SevenNet-l3i5 (machine-learned potential) run on Ga₇P₅Sb₂ [R3m], -1.5% isotropic strain within the (101̄0) plane finished: energy relative to the unstrained cell = 3.836 meV/atom, mean in-plane stress, positive in tension = -1.788 GPa
PET-OMAD-S (machine-learned potential) run on Pd₃In [Pm3̄m], +1.2% isotropic strain within the (110) plane finished: energy relative to the unstrained cell = 3.282 meV/atom, mean in-plane stress, positive in tension = 2.749 GPa
PBEsol run on Ag₂CdGeSe₃Te [Cm], under uniaxial strain of -0.5% in the [100] direction finished: energy relative to the unstrained cell = 0.119 meV/atom, uniaxial stress, positive in tension = -0.223 GPa
SevenNet-0 (machine-learned potential) run on MoReS₂Te₂ [Imm2], +1.6% equibiaxial strain in (001), other strain components zero finished: energy relative to the unstrained cell = 3.476 meV/atom, mean in-plane stress, positive in tension = 1.472 GPa
SevenNet-0 (machine-learned potential) run on Fe₅Ga₂Si [I4/mmm], -0.75% isotropic strain within the (001) plane finished: energy relative to the unstrained cell = 0.409 meV/atom, mean in-plane stress, positive in tension = -0.717 GPa
PET-OMat-S (machine-learned potential) run on Co₅Cu [P2/m], -3% isotropic strain within the (010) plane finished: energy relative to the unstrained cell = 22.34 meV/atom, mean in-plane stress, positive in tension = -11.11 GPa
SevenNet-l3i5 (machine-learned potential) run on MoRu6Co3 [P3m1], +2% biaxial strain in the (10-10) plane finished: energy relative to the unstrained cell = 10.44 meV/atom, mean in-plane stress, positive in tension = 6.115 GPa
PBEsol run on Chevrel-phase Mo₃S₄, [112̄0]–[0001] shear strain: +1.5% finished: energy relative to the unstrained cell = 0.505 meV/atom, shear stress = 0.596 GPa